- the first intermediate in the aqueous cleavage of the Ti-O bond of Ti(OH)3-OTi(OH)3 (a cluster model of TiO2) by HF, no further explicit waters, etchant at 1 mol/L, a path on which the metal first binds the new group; at this point: with the bond whole and a new group other than water on the metal: ωB97M-V/SMD//B3LYP-D4 Ti-O Wiberg bond order (bond to the leaving group) 0.85, intrinsic atomic orbital charge on the central Ti 1.56 e, intrinsic atomic orbital charge on the leaving O -0.75 e, Ti-F Wiberg bond order (new bond) 0.77
- first intermediate in the aqueous cleavage of the Ti-O bond of Ti(OSiH3)2(OH)-OSiH3 (a cluster model of a silicate of Ti) by HF, 3 further explicit waters, etchant at 1 mol/L, a path on which the metal first binds the new group; at this point: with the bond whole and a new group other than water on the metal: ωB97M-V/SMD//B3LYP-D4 Ti-O Wiberg bond order (bond to the leaving group) 0.83, intrinsic atomic orbital charge on the central Ti 1.49 e, intrinsic atomic orbital charge on the leaving O -0.90 e, Ti-F Wiberg bond order (new bond) 0.65
- second transition state in the aqueous cleavage of the Ti-O bond of TiF3-OSi(OH)3 (a cluster model of a silicate of Ti) by H2O2 (keeping its O-O bond), 3 further explicit waters, etchant at 1 mol/L, a path on which the metal first binds the new group; at this point: H transfer: ωB97M-V/SMD//B3LYP-D4 Ti-O Wiberg bond order (bond to the leaving group) 0.95, intrinsic atomic orbital charge on the central Ti 1.65 e, intrinsic atomic orbital charge on the leaving O -0.87 e
- aqueous Ti–O cleavage intermediate of Ti(OH)3-OTi(OH)3 (cluster model for TiO2) with F⁻ as the attacking species, 6 further explicit waters, etchant at 1 mol/L, a path on which the metal first binds the new group; at this point: with the bond whole and a new group other than water on the metal: ωB97M-V/SMD//B3LYP-D4 Ti-O Wiberg bond order (bond to the leaving group) 1.13, intrinsic atomic orbital charge on the central Ti 1.53 e, intrinsic atomic orbital charge on the leaving O -0.75 e, Ti-F Wiberg bond order (new bond) 0.70